First-principles data

We ran PBEsol on a CoCuAl(110) slab (F-43m) (5.8 Å thick film) and found that its average DOS within approximately ±0.2 eV of the Fermi level is 1.258 states/eV per atom.